Computed values

triclinic As2 Bi3 Sb1 Y6 (P-1, triclinic), neutral Sb_As defect, 36-atom cell by PBEsol -> density of states within about 0.4 eV of the Fermi level 0.196 states/eV per atom